Simulation summary

| Compound | Space group | Method | Remark | Alloy formation enthalpy from the Pm parent compounds InGaAl2Se6 and InGaAl2S6 [meV atom⁻¹] |
|---|---|---|---|---|
| InGaAl2SeS5 | Pm | DFT-HSE06 | doubtful: it includes the strain energy of another functional's geometry | 8.648 |